According to r2SCAN meta-GGA, GeSiCSn (#156) has an atomic volume of 18.5 Å^3/atom.
At the PBE+D3(BJ) level, hafnium ditelluride (#186) shows an atomic volume of 29.2 Å^3/atom.